Crystal	Space group	Theory	Result
cubic Laves phase HfZn₂	-	MS2	spin magnetic moment of Hf 0.38 Bohr magnetons
B2 HfCo	Pm3̄m, #221	optB86b-vdW	spin magnetic moment of Hf 0.00 Bohr magnetons; spin magnetic moment of Co 0.00 Bohr magnetons